{"formula": "Sb2SSe2", "sg": "Cc", "xc": "DFT (r2SCAN)", "remark": "doubtful: it relaxed to a cell whose proportions differ from the given one's by over 8%; without LO-TO splitting", "highest Γ-point phonon frequency [cm^-1]": 319}
{"formula": "AuCuSb", "sg": "F-43m", "xc": "hybrid DFT (HSE06)", "volume per atom [A^3/atom]": 20.5}
{"formula": "O", "sg": "P41212", "xc": "HSE06+D3(BJ)", "highest spin magnetic moment among all atomic sites [Bohr magnetons]": 0.831, "energy per atom referenced to the C2/m structure [meV/atom]": 1.05}
{"formula": "LaAu4In2", "sg": "I4/mmm", "xc": "DFT-PBEsol", "volume per atom [A^3/atom]": 20.6}